{"compound": "TiSnO3", "space_group": "P21/m", "system": "(100) surface, ending in Sn over O, from the bulk band edges", "method": "HSE06", "ionization potential [eV]": 5.58}
{"compound": "trigonal SrMg₂Sb₂ (strontium magnesium antimonide)", "space_group": "P-3m1", "system": "(0001) face, Mg termination above Sb, from the bulk band edges", "method": "r²SCAN+rVV10", "ionization potential [eV]": 4.04}
{"compound": "orthorhombic yttrium oxytungstate", "space_group": "P2₁2₁2₁", "system": "(001) face, O termination above O, from the bulk band edges", "method": "HSE06", "ionization potential [eV]": 8.91}
{"compound": "BaMg2Sb2", "space_group": "I4/mmm", "system": "(103) surface, ending in Mg over Sb, from the bulk band edges", "method": "HSE06", "ionization potential [eV]": 3.87}
{"compound": "monoclinic Au1 Ba1 Sb1 Te3", "space_group": "P2₁/m", "system": "(001) face, Te termination above Sb, Te and Ba, from the bulk band edges", "method": "r²SCAN+rVV10", "ionization potential [eV]": 4.82}
{"compound": "tetragonal Cl1 Te2 Tl5", "space_group": "I4/mcm", "system": "(101) face, a half layer of Tl termination above Te, Tl, Cl, Tl, Te and 3 Tl, from the bulk band edges", "method": "r²SCAN+rVV10", "ionization potential [eV]": 3.83}
{"compound": "RbBa4Sb3O", "space_group": "I4/mcm", "system": "(112) surface, ending in half a plane of Rb2O2 over Ba, from the bulk band edges", "method": "r²SCAN+rVV10", "ionization potential [eV]": 2.33}
{"compound": "monoclinic As3 Sb1 Te6", "space_group": "P2₁/m", "system": "(001) face, Te termination above As, from the bulk band edges", "method": "HSE06", "ionization potential [eV]": 4.93}
{"compound": "orthorhombic neodymium metaphosphate", "space_group": "C222₁", "system": "(001) face, a half layer of O termination above O and PO₃, from the bulk band edges", "method": "HSE06", "remark": "4f levels left out", "ionization potential [eV]": 8.55}
{"compound": "behierite (tantalum orthoborate)", "system": "(101) face, BO termination above O, from the bulk band edges", "method": "r2SCAN", "ionization potential [eV]": 7.36}
{"compound": "monoclinic Ag2 Ge1 Hg1 S4", "space_group": "Pc", "system": "(010) face, 2 S termination above AgHg, from the bulk band edges", "method": "r2SCAN", "ionization potential [eV]": 5.95}
{"compound": "rhombohedral ordered Sr₃.₅Ca₀.₅PtO₆", "space_group": "R32", "system": "(02-21) face, O (out of Sr₂O₂) termination above O and Sr, from the bulk band edges", "method": "r2SCAN", "ionization potential [eV]": 4.45}
{"compound": "orthorhombic KTb₂CuS₄ (potassium terbium copper sulfide)", "space_group": "Cmcm", "system": "(001) face, a half layer of KCuS termination above S, from the bulk band edges", "method": "r2SCAN", "remark": "4f levels left out", "ionization potential [eV]": 4.67}
{"compound": "InAsS3", "space_group": "Pnma", "system": "(001) surface, ending in S over As, from the bulk band edges", "method": "HSE06", "ionization potential [eV]": 6.60}
{"compound": "rhombohedral stannic sulfide", "space_group": "R-3m", "system": "(0001) face, S termination above Sn, from the bulk band edges", "method": "r²SCAN+rVV10", "ionization potential [eV]": 6.96, "measured": "SnS2 (P-3m1): ionisation energy 6.54 eV"}
{"compound": "rhombohedral InNbO₃ (indium niobium oxide)", "space_group": "R-3", "system": "(0001) face, In termination above 3 O, from the bulk band edges", "method": "r2SCAN", "ionization potential [eV]": 4.44}